DFT results

| crystal | space group | case | theory | remark | principal ⁹¹Zr hyperfine value (smallest in size) [MHz] | principal ⁹¹Zr hyperfine value (middle in size) [MHz] | principal ⁹¹Zr hyperfine value (largest in size) [MHz] |
|---|---|---|---|---|---|---|---|
| monoclinic zirconium dioxide | P2_1/c, #14 | pair made of an O monovacancy and a F dopant on an O site, charge 0, spin 1/2, on the O site with 4 Zr at a mean 2.21 Å and the O site with 3 Zr at a mean 2.09 Å, about C1 symmetry, nucleus: Zr with 7 O at 2.04 to 2.29 Å, 5.81 Å from the atom with the most spin | HSE06 hybrid DFT | hardly checked against measurements for such a metal; much of the isotropic part may be the PAW potential's error; the isotropic part is numerically unsure by about 3 MHz; the orbital term is left out, and may be large; the isotropic part lacks core polarization | -7.84 | -8.90 | -9.54 |